Relaxed structures from a DFT study of O3 adsorbed on bare α-Al2O3(1-102)

They can include metastable forms and reference structures, such as a clean host or a free molecule. Learned potentials proposed many of the starting structures, and made any amorphous part.

A slab (Al60O93), relaxed in r2SCAN+rVV10 with the first 50 atoms held:
153
Lattice="10.7983 0 0 0.6738 11.2722 0 0 0 26" pbc="T T F"
O 1.942 0.214 5
O 6.597 0.615 5
O 8.556 2.468 5
O 2.412 2.869 5
O 4.371 4.723 5
O 9.026 5.123 5
O 10.985 6.977 5
O 4.841 7.378 5
O 6.8 9.231 5
O 0.657 9.632 5
Al 8.32 0.701 5.405
Al 1.066 1.7 5.405
Al 4.136 2.955 5.405
Al 7.68 3.955 5.405
Al 10.749 5.21 5.405
Al 3.495 6.209 5.405
Al 6.565 7.464 5.405
Al 10.109 8.464 5.405
Al 2.38 9.719 5.405
Al 5.924 10.718 5.405
O 10.227 0.906 5.92
O 4.373 1.151 5.92
O 6.042 3.16 5.92
O 10.987 3.405 5.92
O 1.858 5.415 5.92
O 6.802 5.66 5.92
O 8.472 7.669 5.92
O 2.618 7.914 5.92
O 4.287 9.924 5.92
O 9.231 10.169 5.92
Al 2.884 0.315 6.686
Al 6.163 1.457 6.686
Al 9.498 2.569 6.686
Al 1.978 3.712 6.686
Al 5.314 4.824 6.686
Al 8.592 5.966 6.686
Al 1.129 7.078 6.686
Al 4.408 8.221 6.686
Al 7.743 9.333 6.686
Al 11.021 10.475 6.686
O 7.975 1.323 7.135
O 1.775 1.754 7.135
O 3.791 3.577 7.135
O 8.389 4.008 7.135
O 10.404 5.831 7.135
O 4.204 6.263 7.135
O 6.22 8.086 7.135
O 10.818 8.517 7.135
O 2.035 10.34 7.135
O 6.633 10.772 7.135
O 5.49 1.73 8.408
O 10.095 2.152 8.413
O 1.301 3.978 8.414
O 5.91 4.409 8.412
O 7.916 6.234 8.413
O 1.723 6.659 8.413
O 3.732 8.486 8.408
O 8.338 8.913 8.412
O 10.344 10.742 8.412
O 4.154 11.173 8.406
Al 8.594 0.927 8.804
Al 1.106 2.053 8.805
Al 4.409 3.185 8.804
Al 7.719 4.308 8.805
Al 11.022 5.435 8.805
Al 3.534 6.563 8.805
Al 6.835 7.689 8.805
Al 10.148 8.813 8.803
Al 2.656 9.942 8.801
Al 5.96 11.07 8.801
O 7.098 0.094 9.496
O 1.233 0.348 9.498
O 2.913 2.351 9.501
O 7.851 2.6 9.499
O 9.526 4.604 9.5
O 3.662 4.854 9.501
O 5.34 6.859 9.5
O 10.276 7.107 9.499
O 1.154 9.112 9.496
O 6.091 9.364 9.499
Al 3.037 0.645 10.193
Al 6.352 1.771 10.181
Al 9.661 2.897 10.192
Al 2.166 4.02 10.198
Al 5.468 5.154 10.195
Al 8.778 6.279 10.194
Al 1.287 7.405 10.192
Al 4.596 8.53 10.199
Al 7.897 9.656 10.188
Al 11.211 10.784 10.187
O 4.852 0.55 10.562
O 9.46 0.969 10.584
O 0.67 2.794 10.593
O 5.276 3.228 10.581
O 7.28 5.053 10.585
O 1.088 5.476 10.587
O 3.093 7.309 10.582
O 7.695 7.733 10.588
O 9.706 9.559 10.582
O 3.511 9.988 10.559
O 2.378 0.93 11.876
O 6.973 1.364 11.857
O 8.989 3.191 11.863
O 2.788 3.623 11.869
O 4.798 5.455 11.865
O 9.398 5.878 11.863
O 0.61 7.7 11.859
O 5.195 8.142 11.877
O 7.227 9.961 11.859
O 1.027 10.387 11.858
Al 5.436 0.126 12.274
Al 8.782 1.239 12.304
Al 1.285 2.355 12.323
Al 4.598 3.495 12.306
Al 7.877 4.636 12.309
Al 0.417 5.741 12.315
Al 3.703 6.919 12.319
Al 6.988 8.001 12.315
Al 10.299 9.131 12.3
Al 2.857 10.262 12.282
O 4.632 10.559 12.978
O 10.576 1.535 13.087
O 4.742 1.796 13.054
O 6.39 3.806 13.069
O 0.542 4.036 13.091
O 2.206 6.055 13.08
O 7.145 6.302 13.083
O 8.809 8.309 13.074
O 2.944 8.558 13.065
O 9.57 10.808 13.071
Al 6.611 2.01 13.574
Al 9.699 3.246 13.591
Al 2.445 4.248 13.596
Al 5.504 5.511 13.593
Al 9.049 6.505 13.588
Al 1.326 7.759 13.587
Al 7.946 10.003 13.576
Al 0.666 10.998 13.577
Al 3.148 0.956 13.677
Al 4.826 8.815 13.69
O 6.389 0.228 13.993
O 8.338 2.076 13.987
O 2.226 2.463 13.995
O 4.168 4.334 14
O 8.82 4.732 13.993
O 10.773 6.591 13.994
O 4.638 7.003 14.003
O 6.588 8.862 13.994
O 11.235 9.241 13.995
O 2.399 11.092 13.979
O 3.984 0.482 15.445
O 4.186 9.557 15.49
O 4.498 10.65 16.118

A slab (Al60O93), relaxed in r2SCAN+rVV10 with the first 50 atoms held:
153
Lattice="10.7983 0 0 0.6738 11.2722 0 0 0 26" pbc="T T F"
O 1.942 0.214 5
O 6.597 0.615 5
O 8.556 2.468 5
O 2.412 2.869 5
O 4.371 4.723 5
O 9.026 5.123 5
O 10.985 6.977 5
O 4.841 7.378 5
O 6.8 9.231 5
O 0.657 9.632 5
Al 8.32 0.701 5.405
Al 1.066 1.7 5.405
Al 4.136 2.955 5.405
Al 7.68 3.955 5.405
Al 10.749 5.21 5.405
Al 3.495 6.209 5.405
Al 6.565 7.464 5.405
Al 10.109 8.464 5.405
Al 2.38 9.719 5.405
Al 5.924 10.718 5.405
O 10.227 0.906 5.92
O 4.373 1.151 5.92
O 6.042 3.16 5.92
O 10.987 3.405 5.92
O 1.858 5.415 5.92
O 6.802 5.66 5.92
O 8.472 7.669 5.92
O 2.618 7.914 5.92
O 4.287 9.924 5.92
O 9.231 10.169 5.92
Al 2.884 0.315 6.686
Al 6.163 1.457 6.686
Al 9.498 2.569 6.686
Al 1.978 3.712 6.686
Al 5.314 4.824 6.686
Al 8.592 5.966 6.686
Al 1.129 7.078 6.686
Al 4.408 8.221 6.686
Al 7.743 9.333 6.686
Al 11.021 10.475 6.686
O 7.975 1.323 7.135
O 1.775 1.754 7.135
O 3.791 3.577 7.135
O 8.389 4.008 7.135
O 10.404 5.831 7.135
O 4.204 6.263 7.135
O 6.22 8.086 7.135
O 10.818 8.517 7.135
O 2.035 10.34 7.135
O 6.633 10.772 7.135
O 5.488 1.723 8.411
O 10.093 2.151 8.413
O 1.302 3.979 8.412
O 5.91 4.407 8.41
O 7.916 6.234 8.411
O 1.725 6.66 8.412
O 3.731 8.489 8.412
O 8.339 8.916 8.411
O 10.344 10.744 8.413
O 4.154 11.169 8.413
Al 8.591 0.928 8.806
Al 1.104 2.051 8.803
Al 4.411 3.177 8.801
Al 7.719 4.305 8.804
Al 11.021 5.434 8.804
Al 3.534 6.562 8.803
Al 6.839 7.692 8.804
Al 10.148 8.817 8.804
Al 2.651 9.946 8.805
Al 5.964 11.074 8.806
O 7.096 0.097 9.503
O 1.232 0.345 9.498
O 2.912 2.35 9.498
O 7.846 2.599 9.501
O 9.525 4.602 9.497
O 3.664 4.854 9.497
O 5.341 6.859 9.498
O 10.278 7.108 9.497
O 1.155 9.114 9.497
O 6.093 9.364 9.497
Al 3.043 0.641 10.192
Al 6.355 1.765 10.209
Al 9.652 2.893 10.194
Al 2.169 4.021 10.189
Al 5.468 5.151 10.186
Al 8.78 6.277 10.188
Al 1.285 7.407 10.188
Al 4.597 8.534 10.189
Al 7.899 9.663 10.192
Al 11.206 10.79 10.194
O 4.851 0.546 10.586
O 9.45 0.971 10.589
O 0.666 2.798 10.582
O 5.273 3.225 10.574
O 7.277 5.054 10.58
O 1.091 5.477 10.582
O 3.094 7.307 10.582
O 7.703 7.734 10.579
O 9.709 9.56 10.582
O 3.517 9.987 10.583
O 2.366 0.94 11.858
O 6.947 1.386 11.892
O 8.984 3.197 11.86
O 2.792 3.623 11.861
O 4.787 5.444 11.863
O 9.401 5.882 11.855
O 0.619 7.703 11.86
O 5.213 8.132 11.858
O 7.231 9.957 11.861
O 1.03 10.387 11.859
Al 5.466 0.151 12.324
Al 8.746 1.244 12.323
Al 1.254 2.37 12.301
Al 4.61 3.473 12.29
Al 7.877 4.627 12.302
Al 0.41 5.749 12.302
Al 3.688 6.891 12.306
Al 7.029 8.007 12.302
Al 10.305 9.145 12.308
Al 2.841 10.251 12.309
O 10.575 1.545 13.071
O 4.7 1.79 13.081
O 6.374 3.819 13.055
O 0.535 4.043 13.07
O 2.206 6.047 13.075
O 7.156 6.305 13.061
O 8.82 8.306 13.072
O 2.964 8.548 13.079
O 4.633 10.562 13.073
O 9.576 10.806 13.075
Al 3.076 0.989 13.581
Al 9.694 3.244 13.59
Al 2.415 4.244 13.573
Al 5.539 5.512 13.563
Al 9.053 6.502 13.584
Al 1.322 7.759 13.591
Al 4.872 8.759 13.586
Al 7.941 10.004 13.591
Al 0.678 11.017 13.585
Al 6.6 2.012 13.747
O 6.391 0.205 14.003
O 8.363 2.077 13.996
O 2.209 2.483 14
O 4.154 4.344 14.009
O 8.816 4.735 13.987
O 10.778 6.586 13.991
O 4.64 6.978 13.988
O 6.593 8.831 13.992
O 11.248 9.245 13.993
O 2.404 11.098 13.992
O 6.107 2.65 15.538
O 4.786 2.76 15.724
O 4.456 3.24 16.809

A slab (Al60O93), relaxed in r2SCAN+rVV10 with the first 50 atoms held:
153
Lattice="10.7983 0 0 0.6738 11.2722 0 0 0 26" pbc="T T F"
O 1.942 0.214 5
O 6.597 0.615 5
O 8.556 2.468 5
O 2.412 2.869 5
O 4.371 4.723 5
O 9.026 5.123 5
O 10.985 6.977 5
O 4.841 7.378 5
O 6.8 9.231 5
O 0.657 9.632 5
Al 8.32 0.701 5.405
Al 1.066 1.7 5.405
Al 4.136 2.955 5.405
Al 7.68 3.955 5.405
Al 10.749 5.21 5.405
Al 3.495 6.209 5.405
Al 6.565 7.464 5.405
Al 10.109 8.464 5.405
Al 2.38 9.719 5.405
Al 5.924 10.718 5.405
O 10.227 0.906 5.92
O 4.373 1.151 5.92
O 6.042 3.16 5.92
O 10.987 3.405 5.92
O 1.858 5.415 5.92
O 6.802 5.66 5.92
O 8.472 7.669 5.92
O 2.618 7.914 5.92
O 4.287 9.924 5.92
O 9.231 10.169 5.92
Al 2.884 0.315 6.686
Al 6.163 1.457 6.686
Al 9.498 2.569 6.686
Al 1.978 3.712 6.686
Al 5.314 4.824 6.686
Al 8.592 5.966 6.686
Al 1.129 7.078 6.686
Al 4.408 8.221 6.686
Al 7.743 9.333 6.686
Al 11.021 10.475 6.686
O 7.975 1.323 7.135
O 1.775 1.754 7.135
O 3.791 3.577 7.135
O 8.389 4.008 7.135
O 10.404 5.831 7.135
O 4.204 6.263 7.135
O 6.22 8.086 7.135
O 10.818 8.517 7.135
O 2.035 10.34 7.135
O 6.633 10.772 7.135
O 5.488 1.73 8.408
O 10.097 2.153 8.413
O 1.302 3.977 8.415
O 5.909 4.409 8.412
O 7.915 6.234 8.413
O 1.724 6.658 8.413
O 3.732 8.485 8.408
O 8.338 8.913 8.411
O 10.345 10.744 8.41
O 4.154 11.173 8.406
Al 8.592 0.928 8.804
Al 1.107 2.053 8.805
Al 4.409 3.186 8.806
Al 7.718 4.309 8.805
Al 11.021 5.436 8.806
Al 3.535 6.564 8.807
Al 6.835 7.689 8.806
Al 10.147 8.812 8.802
Al 2.658 9.941 8.8
Al 5.961 11.071 8.802
O 7.097 0.095 9.493
O 1.235 0.348 9.5
O 2.913 2.349 9.505
O 7.851 2.601 9.497
O 9.526 4.605 9.499
O 3.66 4.854 9.503
O 5.34 6.858 9.502
O 10.276 7.107 9.5
O 1.155 9.113 9.494
O 6.09 9.363 9.497
Al 3.041 0.641 10.195
Al 6.352 1.772 10.183
Al 9.661 2.9 10.19
Al 2.164 4.02 10.198
Al 5.467 5.154 10.2
Al 8.776 6.281 10.196
Al 1.29 7.405 10.191
Al 4.599 8.529 10.204
Al 7.894 9.656 10.188
Al 11.209 10.785 10.182
O 4.852 0.549 10.567
O 9.46 0.971 10.581
O 0.672 2.793 10.594
O 5.275 3.23 10.582
O 7.279 5.053 10.586
O 1.088 5.475 10.588
O 3.094 7.31 10.583
O 7.693 7.734 10.588
O 9.706 9.559 10.574
O 3.514 9.987 10.557
O 6.974 1.378 11.848
O 2.376 0.916 11.89
O 8.992 3.199 11.861
O 2.786 3.615 11.873
O 4.795 5.453 11.871
O 9.4 5.882 11.862
O 0.611 7.702 11.858
O 5.188 8.146 11.884
O 7.229 9.961 11.852
O 1.026 10.382 11.853
Al 5.444 0.122 12.285
Al 8.772 1.25 12.295
Al 1.292 2.345 12.319
Al 4.602 3.492 12.31
Al 7.872 4.639 12.313
Al 0.413 5.747 12.312
Al 3.714 6.936 12.327
Al 6.978 8.012 12.322
Al 10.294 9.125 12.284
Al 2.861 10.258 12.272
O 4.625 10.566 12.996
O 10.578 1.54 13.076
O 4.745 1.8 13.057
O 6.387 3.807 13.082
O 0.549 4.04 13.1
O 2.204 6.061 13.074
O 7.145 6.304 13.079
O 8.82 8.312 13.07
O 2.937 8.569 13.069
O 9.574 10.809 13.059
Al 6.617 1.994 13.583
Al 9.696 3.252 13.59
Al 2.431 4.261 13.588
Al 5.506 5.514 13.597
Al 9.044 6.513 13.586
Al 1.334 7.759 13.586
Al 7.936 10.007 13.58
Al 11.419 11.008 13.553
Al 3.196 0.941 13.722
Al 4.831 8.82 13.76
O 6.393 0.224 13.976
O 8.348 2.079 13.984
O 2.24 2.446 13.985
O 4.15 4.333 13.999
O 8.823 4.74 13.993
O 10.771 6.604 13.995
O 4.628 6.993 14.01
O 6.602 8.849 13.994
O 11.25 9.25 14
O 2.355 11.126 13.973
O 4.125 9.549 15.448
O 3.881 0.525 15.491
O 4.523 10.626 16.113
